r2SCAN+rVV10 gives the band of the antisymmetric deformation of SiH3 bonded to Si (2 modes per cell) at the reacting site after the step Si2H6(g) → Si2H5* + H* (at the two atoms of one dimer (bare Si and bare Si)) on Si(001)-(2×1) slab with the remaining surface sites passivated by hydrogen (computational cell 2.4 nm² in area) (remark: not checked against measurements; this method's intensities are noisy on Si and Ge, and weak ones by twofold or more; the product may have lower forms) an out-of-plane IR intensity per cell of 37 km/mol.